r2SCAN gives LuYH2O2S2 [Pm, no. 6] a formation energy of -2.3 eV per atom.

TM gives AgAu3CaSr [C2, no. 5] (remark: doubtful: it includes the strain energy of another functional's geometry) a formation energy of -0.4 eV per atom.

PBEsol predicts that NaLiTaNbTe4 [C2/m] has a formation energy of -0.6 eV per atom.

r2SCAN-L predicts that Cs2Mg2Zn6AsP5 [Fmm2] (remark: doubtful: it includes the strain energy of another functional's geometry) has a formation energy of -0.5 eV per atom.

PET-OMat-S (machine-learned potential) predicts that ordered Mg0.25Cd0.25Hg0.5Se [P-1, no. 2] (remark: doubtful: it relaxed to a cell whose proportions differ from the given one's by over 8%) has a formation energy of -0.5 eV per atom.

SOGGA gives a 2D slab of ZnSn2O3 [Pmmn, no. 59] (1 layer) (remark: doubtful: it includes the strain energy of another functional's geometry) a formation energy of -1.2 eV per atom.

PBEsol gives FeHgO [C2/m] a formation energy of -0.5 eV per atom.

PET-MAD-S 1.6 (machine-learned potential) gives In5GaP3Sb3 [Pmm2, no. 25] a formation energy of -0.3 eV per atom.

PET-MAD-S 1.6 (machine-learned potential) gives SnCSi6 [I212121, no. 24] a formation energy of 0.2 eV per atom.

PBEsol gives TiZr2Si2 [P4/mbm, no. 127] a formation energy of -0.9 eV per atom.

LDA gives MgNi6In5 [C2/m] (remark: doubtful: it includes the strain energy of another functional's geometry) a formation energy of -0.1 eV per atom.

optB86b-vdW predicts that ordered TiPtGe0.6Si0.4 [R3m, no. 160] (remark: doubtful: it includes the strain energy of another functional's geometry) has a formation energy of -0.9 eV per atom.

r2SCAN gives PdCo6 [P-3m1, no. 164] (remark: doubtful: it includes the strain energy of another functional's geometry) a formation energy of 0.1 eV per atom.

PET-OMAD-S (machine-learned potential) gives ZnPtZr4 [C2/m, no. 12] a formation energy of -0.5 eV per atom.

optPBE-vdW gives Al4RuSc5 [P4/mmm, no. 123] (remark: doubtful: it includes the strain energy of another functional's geometry) a formation energy of -0.5 eV per atom.

HSE06 gives HfZrTi3N5 [I4mm] a formation energy of -1.8 eV per atom.

HSE06 predicts that Sr2CN2ClBr [Cm, no. 8] has a formation energy of -1.6 eV per atom.

BLYP predicts that RuV8 [I4/mmm, no. 139] (remark: doubtful: it includes the strain energy of another functional's geometry) has a formation energy of -0.1 eV per atom.

WC predicts that BaHBr2 [P2/m] (remark: doubtful: it includes the strain energy of another functional's geometry) has a formation energy of -1.8 eV per atom.

PET-MAD-S 1.6 (machine-learned potential) gives SnRbTe2S [P-1, no. 2] a formation energy of -0.7 eV per atom.

r2SCAN predicts that In2CuAgSe2Te2 [C2, no. 5] has a formation energy of -0.4 eV per atom.

MACE-MPA-0 (machine-learned potential) predicts that RhMo4V5 [P4/mmm, no. 123] has a formation energy of -0.2 eV per atom.

r2SCAN-L predicts that Pd13Te3 [Fd-3m, no. 227] (remark: doubtful: it includes the strain energy of another functional's geometry) has a formation energy of -0.2 eV per atom.

r2SCAN gives ordered ScZr0.5Ti1.5MnP2 [Cm, no. 8] (remark: doubtful) a formation energy of -1.0 eV per atom.

PBEsol gives ordered AlGaSe2Te0.5S0.5 [P1, no. 1] a formation energy of -0.6 eV per atom.

PBEsol gives HgTm [Pm-3m, no. 221] a formation energy of -0.7 eV per atom.

r2SCAN-L gives CoY2MgO6 [R-3, no. 148] (remark: doubtful: it includes the strain energy of another functional's geometry) a formation energy of -2.8 eV per atom.

HSE06 predicts that LaGe [Cmcm] (remark: doubtful: it includes the strain energy of another functional's geometry) has a formation energy of -1.0 eV per atom.

PET-OMat-S (machine-learned potential) predicts that RuTi3 [Fm-3m, no. 225] has a formation energy of -0.3 eV per atom.

HSE06 predicts that Cu2NiCo2 [I4mm, no. 107] (remark: doubtful: it includes the strain energy of another functional's geometry) has a formation energy of 0.0 eV per atom.

HSE06 gives RbCsO2Cl [Cm, no. 8] (remark: doubtful: it includes the strain energy of another functional's geometry) a formation energy of -1.1 eV per atom.

r2SCAN+rVV10 predicts that Sn3Ni2IrLa3 [P-62m, no. 189] has a formation energy of -0.7 eV per atom.